DFT results

the aqueous cleavage of the Si-Si bond of Si(SiH3)(OH)2-SiH3 (a cluster model of silicon) by HF2⁻ with NH4⁺ (3 further explicit waters, etchant at 1 mol/L, its parts already together, associative path) was studied in ωB97M-V/SMD//B3LYP-D4 (remark: this method missed its lab check; the change with temperature is unreliable), where its Gibbs free energy barrier at 80 °C (largest rise from the reactants or any preceding minimum) equals 63.9 kJ mol⁻¹ and its per-bond log10 TST rate (rate in s⁻¹) for 1 M preassociated etchant at T = 80 °C equals 3.4.

Within ωB97M-V/SMD//B3LYP-D4, the attack of F⁻(aq) that cleaves the Ga–O linkage in Ga(OH)₂(H₂O)–OSi(OH)₃ (a molecular model of gallium silicate) (3 extra explicit H2O, [etchant] = 1 M, incoming ligand coordinates to the metal first) (remark: this method missed its lab check; the change with temperature is unreliable; the metal has fewer neighbors than in many solids, so may react far more easily than its film; the metal may hold too few waters; ωB97M-V's barriers on metals are below measured ones; forms with a further bridge, which can be much lower, were left out) is found to have a Gibbs free energy barrier at 80 °C (largest rise from the reactants or any preceding minimum) of 56.9 kJ mol⁻¹ and a base-10 logarithm of the per-bond Eyring rate in s⁻¹ at 80 °C and an etchant concentration of 1 mol L⁻¹ of 4.4.